First-principles data

r2SCAN predicts that Cu3Au4Al [I4/mmm] has a nearest neighbours (Au–Al) of 2.68 Å and a nearest neighbours (Cu–Au) of 2.68 Å.
r2SCAN+rVV10 predicts that C12H16AuNS [P-1] has a nearest neighbours (H–C) of 1.08 Å, a nearest neighbours (N–C) of 1.16 Å, a nearest neighbours (C–C) of 1.39 Å, a nearest neighbours (C–S) of 1.77 Å and a nearest neighbours (Au–C) of 1.95 Å.
r2SCAN gives Ca3OSe2 [C2/c] a nearest neighbours (Ca–O) of 2.18 Å and a nearest neighbours (Ca–Se) of 2.95 Å.
r2SCAN+rVV10 gives TiTeSe4 [Imma] a nearest neighbours (Ti–Se) of 2.58 Å and a nearest neighbours (Te–Se) of 2.75 Å.
r2SCAN gives Ni2Zn3Ge [Fd-3m] a nearest neighbours (Ni–Ge) of 2.36 Å and a nearest neighbours (Ni–Zn) of 2.47 Å.
r2SCAN gives RuCuZnGa [F-43m] a nearest neighbours (Cu–Zn) of 2.57 Å, a nearest neighbours (Ru–Ga) of 2.57 Å and a nearest neighbours (Ru–Zn) of 2.57 Å.
r2SCAN predicts that HfZr2Pt4Sb4 [I-42m] has a nearest neighbours (Hf–Pt) of 2.66 Å, a nearest neighbours (Pt–Sb) of 2.71 Å and a nearest neighbours (Zr–Pt) of 2.71 Å.
r2SCAN+rVV10 predicts that KMg4Sb3 [P4/mmm] has a nearest neighbours (Mg–Sb) of 2.81 Å and a nearest neighbours (K–Sb) of 3.92 Å.
r2SCAN predicts that beta-ThNi2P2 has a nearest neighbours (Ni–P) of 2.28 Å and a nearest neighbours (Th–Ni) of 3.02 Å.
r2SCAN gives TlMnTeO6 [P312] a nearest neighbours (Mn–O) of 1.90 Å, a nearest neighbours (Te–O) of 1.94 Å and a nearest neighbours (Tl–O) of 2.47 Å.
r2SCAN gives Sc2Ni2Rh4C [I4/mmm] a nearest neighbours (Ni–C) of 1.91 Å, a nearest neighbours (Rh–C) of 2.03 Å and a nearest neighbours (Sc–Rh) of 2.73 Å.
r2SCAN gives Cu2ZnO4 [I41/a] a nearest neighbours (Cu–O) of 1.84 Å and a nearest neighbours (Zn–O) of 1.98 Å.
r2SCAN predicts that La4B3C4 [P2/m] has a nearest neighbours (B–C) of 1.45 Å and a nearest neighbours (La–C) of 2.42 Å.
r2SCAN gives HfZrP2 [P-3m1] a nearest neighbours (Hf–P) of 2.57 Å and a nearest neighbours (Zr–P) of 2.58 Å.
r2SCAN+rVV10 gives C16H18ClN3O [P-1] a nearest neighbours (H–N) of 1.02 Å, a nearest neighbours (C–H) of 1.08 Å, a nearest neighbours (C–O) of 1.24 Å, a nearest neighbours (C–N) of 1.29 Å, a nearest neighbours (C–C) of 1.38 Å and a nearest neighbours (C–Cl) of 1.75 Å.
r2SCAN gives Ca2Cu3AlSi4 [P-4m2] a nearest neighbours (Cu–Si) of 2.37 Å, a nearest neighbours (Al–Si) of 2.49 Å and a nearest neighbours (Ca–Cu) of 3.03 Å.
r2SCAN gives Sr5Ni2Bi [I4/mcm] a nearest neighbours (Ni–Ni) of 2.30 Å, a nearest neighbours (Sr–Ni) of 3.12 Å and a nearest neighbours (Sr–Bi) of 3.55 Å.
r2SCAN predicts that Cr3Co3B8 [Pmm2] has a nearest neighbours (B–B) of 1.72 Å, a nearest neighbours (Co–B) of 2.01 Å and a nearest neighbours (Cr–B) of 2.08 Å.
r2SCAN gives Hf2CoCuGe2 [P3m1] a nearest neighbours (Co–Ge) of 2.44 Å, a nearest neighbours (Cu–Ge) of 2.44 Å, a nearest neighbours (Hf–Co) of 2.57 Å and a nearest neighbours (Hf–Cu) of 2.66 Å.
r2SCAN predicts that Y2Zn3In [Fmmm] has a nearest neighbours (Zn–Zn) of 2.51 Å, a nearest neighbours (Zn–In) of 2.67 Å, a nearest neighbours (Y–Zn) of 3.09 Å and a nearest neighbours (Y–In) of 3.19 Å.
r2SCAN+rVV10 predicts that Rb2ReCl4F2 [C2/m] has a nearest neighbours (Re–F) of 1.96 Å, a nearest neighbours (Re–Cl) of 2.36 Å and a nearest neighbours (Rb–F) of 2.79 Å.
r2SCAN gives Li4SmY3S8 [R-3m] a nearest neighbours (Li–S) of 2.72 Å, a nearest neighbours (Y–S) of 2.74 Å and a nearest neighbours (Sm–S) of 2.78 Å.
r2SCAN+rVV10 gives AgS2 [C2/m] a nearest neighbours (S–S) of 2.03 Å and a nearest neighbours (Ag–S) of 2.55 Å.
r2SCAN predicts that Hf2Pd2Ga3 [C2/m] has a nearest neighbours (Pd–Ga) of 2.52 Å, a nearest neighbours (Ga–Ga) of 2.53 Å and a nearest neighbours (Hf–Ga) of 2.77 Å.